Calculated properties

W3Mo3Al2 (R32), (10-10) surface, 8.1 Å film; hybrid DFT (HSE06); WF: 4.4 eV
TaMn2S6 (C2/m, no. 12), nanosheet, 2 monolayers; hybrid DFT (HSE06) (remark: doubtful); WF: 5.4 eV
Pd3AuSn2Sb6(0001) surface (R-3, no. 148), 3.8 Å thick film; hybrid DFT (HSE06); WF: 4.8 eV
BaSnCuSe3(001) surface (P21/m, no. 11), 8.6 Å thick film; DFT-PBEsol; WF: 4.8 eV